DFT results

| Compound | Case | Method | Remark | Result |
|---|---|---|---|---|
| gas-phase dissociative ionization e⁻ + AlH(OEt) → Al(OEt) + H⁺ + 2 e⁻ | - | r²SCAN-D4//ωB97X-D3(BJ) | not checked against measurements | thermochemical reaction threshold ΔE(0 K) 15.27 eV |
| clean (110) facet of Mo | reaction HexSH → C6H13* + S* + H* (in which further bonds part too; HexSH = hexanethiol), 1.12 nm² periodic slab model | RPBE//r²SCAN+rVV10 | r2SCAN+rVV10 missed its lab check on barriers; crowded by its periodic images | surface reaction barrier starting from the adsorbed state 1.03 eV; TS energy relative to separated reactants 0.37 eV |
| uncovered Mo(110) compared with hydroxyl-covered monoclinic ZrO$_{2}$($\bar{1}$11), bridging OH density 4.5 nm⁻² | initial uptake of MoO2Cl2 after the inhibitor butanal (100 Pa; a layer with a one-molecule gap in each cell wherever it stays), precursor pressure of 10 Pa | transition-state theory on optB88-vdW//r²SCAN+rVV10 (no better than guessing on published processes) | r2SCAN+rVV10 missed its lab check on sticking probabilities; first steps on ideal surfaces, not a film's selectivity; this approach missed its lab check on selectivity; uptake on Mo(110) is rough; uptake on ZrO2 is rough | log10 of the uptake rate ratio of Mo(110) to ZrO$_{2}$ at 250 °C 0.0; log10 of the uptake rate ratio of Mo(110) to ZrO$_{2}$ at 400 °C 0.0; log10 of the uptake rate ratio of Mo(110) to ZrO$_{2}$ at 550 °C -0.4 |
| W(110) with an ordered (2×1) O adlayer in triply coordinated sites at θ = 1/2 | reaction Hf(NMe2)4 → Hf(NMe2)3* + NMe2* (dissociative adsorption), 1.13 nm² simulation cell | RPBE//r²SCAN+rVV10 | not checked against measurements | ΔE$_{rxn}$ from the separated reactants to the product 0.95 eV; energy of the product at the best site found, relative to the separated reactants 0.25 eV |
| cluster of 4 Mn atoms on a WSe$_{2}$ monolayer | lowest-energy structure found, unreacted with the surface | HSE06+D3(BJ)//r²SCAN+rVV10 | the same calculation in r2SCAN+rVV10 missed its lab check | binding energy per atom relative to isolated adatoms (positive = bound) 0.73 eV; per-atom atomisation energy of the adsorbed cluster into gas-phase atoms, leaving the clean slab 1.17 eV; dissociation energy into adsorbed 2-atom and 2-atom clusters 1.69 eV |
| N vacancy near the interface of Si$_{3}$N$_{4}$ on the polar faces of Al$_{0.25}$Ga$_{0.75}$N | 1.4 Å from the N-face Al$_{0.25}$Ga$_{0.75}$N (000$\bar{1}$) interface (interface 2) into the amorphous Si$_{3}$N$_{4}$, bonded to 3 Si | HISS | one site in one model; a metastable level in HSE06; not converged with the cell's size; the same calculation in HSE06 missed its lab check | E(0/-1) − E$_{V}$, with E$_{V}$ of Al$_{0.25}$Ga$_{0.75}$N 2.82 eV |
| uncovered Cu(111) compared with hydroxyl-covered monoclinic ZrO$_{2}$($\bar{1}$11), bridging OH density 4.5 nm⁻² | initial uptake of HfCl4 after the inhibitor (dimethylamino)trimethylsilane (100 Pa; a full layer wherever it stays), precursor pressure of 10 Pa | transition-state theory on r²SCAN+rVV10 (no better than guessing on published processes) | this method missed its lab check on sticking probabilities; first steps on ideal surfaces, not a film's selectivity; the limits are for a further step that takes 1 s or no time; this approach missed its lab check on selectivity | lower bound on the base-10 logarithm of the uptake rate on Cu(111) relative to ZrO$_{2}$ at 150 °C 8.2; upper limit of log10 of the uptake rate on Cu(111) over that on ZrO$_{2}$ at 150 °C 11.2 |
| CH3CHO adsorbed on Ni/Si-terminated NiSi(111) | - | r²SCAN+rVV10//rev-vdW-DF2 | the same calculation in rev-vdW-DF2 missed its lab check on binding energies | Gibbs free energy change on adsorption (harmonic) at 200 °C and 10 Pa -0.89 eV; Gibbs free energy change on adsorption (harmonic) at 300 °C and 10 Pa -0.61 eV; Gibbs free energy change on adsorption (harmonic) at 400 °C and 10 Pa -0.33 eV |